DFT results

We ran DFT-r2SCAN on the (010) surface plane of Ag2CuZn3 (space group Cmmm, no. 65) (slab thickness = 6.3 Å) and found that its nearest-neighbor distance averaged over all atoms is 2.600 Å, its height difference between the highest and lowest nuclei in the film is 4.526 Å and its minimum interatomic distance is 2.529 Å.